DFT results

crystal  space group  system  theory  result
Fe2Ni  Immm  -  r2SCAN  ΔEf -0.04 eV/atom
Bi4V2O11  C2  -  HSE06  calculated bandgap 2.70 eV
AcFeO3  Imma  -  r2SCAN+U  largest local spin moment inside an integration sphere 3.92 μ_B; mean spin splitting ⟨ΔEs⟩ of the filled bands (topmost 1 eV) 0.028 eV; average spin splitting in the lowest 1 eV of unoccupied states 0.011 eV; altermagnetic stabilisation energy, min E_other − min EAM 36 meV per magnetic atom
V12ZnSn3  Pmmm  -  r2SCAN  zinc electric field gradient (Vzz) -1.30 ×10²¹ V/m²; asymmetry parameter of the electric field gradient at Zn 0.77; magnitude of e²qQ/h at the Zn site 3.83 MHz; highest ν_NQR(Zn) 1.05 MHz
Sr2RuPt3Ge4  P-4m2  99Ru nuclear gamma resonance (NGR) spectrum  r2SCAN  Ru isomer shift δ (vs. Ru metal) -0.55 mm/s; nuclear quadrupole coupling constant of ruthenium -0.15 mm/s; ruthenium electric field gradient (Vzz) -1.96 ×10²¹ V/m²; asymmetry parameter of the electric field gradient at Ru 0.00
Ti4Ta5Nb4  C2/m  -  r2SCAN  magnetic moment per atom 0.00 Bohr magnetons per atom
InGaSnO5  P2/m  -  r2SCAN  Ga 4p orbital occupancy per atom 0.7; centre of gravity of the occupied Ga 4p states with respect to the top of the valence band -3.31 eV; Sn 5s orbital occupancy per atom 0.7; centre of gravity of the occupied Sn 5s states with respect to the top of the valence band -6.33 eV; Sn 5p orbital occupancy per atom 0.9; centre of gravity of the occupied Sn 5p states with respect to the top of the valence band -3.61 eV
SrEuMnSe3  Cmcm  -  r2SCAN+rVV10  ΔEf -1.82 eV/atom
Ti4AuSnC2  P-6m2  -  r2SCAN  calculated band gap in the presence of spin-orbit coupling 0.00 eV
PaSe2S  P21/m  -  r2SCAN+rVV10  sulfur electric field gradient (Vzz) 1.66 ×10²¹ V/m²; asymmetry parameter of the electric field gradient at S 0.39; magnitude of e²qQ/h at the S site 2.78 MHz; highest ν_NQR(S) 1.43 MHz
TlCa2AcTe4  P2/m  -  r2SCAN+rVV10  me* along [101] 0.30 mₑ; me* along b 0.31 mₑ; me* along [10−1] 6.1 mₑ
TiAu2  I4/mmm  -  r2SCAN  bare plasma frequency ωpl 2.14 eV; square root of the mean-square Fermi velocity 2.67 ×10⁵ m/s; ρλ 30.3 ×10⁻¹⁶ Ω m²; ħω_p,min 1.25 eV; maximum plasma energy ħω_p 2.46 eV; figure of merit ρλ along the optimal transport axis 22.6 ×10⁻¹⁶ Ω m²